When AlScZr in P3m1, #156 (4 + 4 superlattice) is calculated with revTPSS, the density of states within about 0.4 eV of the Fermi energy is 1.061 states/eV per atom.
We ran DFT-PBEsol on LiLuPdSi in F-43m and found that its direction-averaged hole mass m<sub>h</sub> (harmonic mean) is 0.257 m_e, its shear modulus (VRH average) is 50.18 GPa, its Hill Young's modulus E<sub>H</sub> is 130.8 GPa, its elastic constant C<sub>11</sub> is 152.5 GPa, its elastic constant C<sub>12</sub> is 89.51 GPa and its elastic constant C<sub>44</sub> is 68.54 GPa.
We ran DFT-r2SCAN on BaSiGe in P2/m (1 + 1 superlattice) and found that its 589 nm reflectivity is 46.02 %, its optical extinction coefficient at a wavelength of 589 nm is 2.287, its index of refraction at 193 nm is 0.879 and its optical extinction coefficient at a wavelength of 193 nm is 2.235.
When SnGaCuAuLa in Pma2, #28 (2 + 2 superlattice) is calculated with DFT-PBEsol, the computed bandgap is 0.00 eV.
When TiBaS<sub>3</sub> in Pm-3m, #221 is calculated with WC (remark: doubtful: it includes the strain energy of another functional's geometry), the heat of formation is -1.71 eV per atom.
We ran DFT-PBEsol on BeHgSiGeAs4 in P2 (2 + 2 superlattice) and found that its direction-averaged hole mass m<sub>h</sub> (harmonic mean) is 0.107 m_e.
We ran DFT-PBEsol on GaCo<sub>3</sub>Sc<sub>4</sub> in P4/mmm, #123 and found that its heat of formation is -0.44 eV per atom.
We ran HISS+SOC on AuCuS<sub>2</sub>F<sub>2</sub> in P2/m, #10 (1 + 1 superlattice) and found that its density of states within about 0.4 eV of the Fermi energy is 0.364 states/eV per atom.
We ran DFT-PBEsol on Y<sub>2</sub>N in P6<sub>3</sub>mc, #186 and found that its heat of formation is -1.20 eV per atom.
We ran PET-OMAD-S (machine-learned potential) on InAgAu<sub>2</sub> in Pmmn, #59 and found that its shear modulus (VRH average) is 22.58 GPa, its Hill Young's modulus E<sub>H</sub> is 63.50 GPa, its Poisson's ratio (Voigt–Reuss–Hill average) is 0.406, its speed of sound (longitudinal, polycrystalline) is 3.147 km/s, its aggregate shear-wave velocity V<sub>S</sub> is 1.253 km/s and its θ<sub>D</sub> from the mean sound velocity is 161.9 K.
When CdHgSe2 in P4/mmm (3 + 3 superlattice) is calculated with DFT (LDA), the density of states within about 0.4 eV of the Fermi energy is 0.420 states/eV per atom.
When Bi<sub>2</sub>HgZnSr<sub>2</sub>Na<sub>2</sub> in P-4m2, #115 (2 + 2 superlattice) is calculated with PET-MAD-S 1.6 (machine-learned potential), the V/N is 30.6 Å3/atom.